Simulation summary

Crystal & System & Theory & Remark & ¹¹⁹Sn isotropic hyperfine parameter [MHz] & ¹¹⁹Sn dipolar hyperfine coupling T (A∥ = a$_{iso}$ + 2T) [MHz] \\
\hline
rutile SnO$_2$ & hydrogen–nitrogen defect pair (H$_\text{i}$–N$_\text{O}$), charge +1, spin 1/2, about Cs symmetry, nucleus: Sn with 5 O at 2.03 to 2.07 Å and 1 N at 2.13 Å, 2.13 Å from the atom with the most spin & HSE & a lower, rearranged state exists; the isotropic part lacks core polarization & 266 & 8.66 \\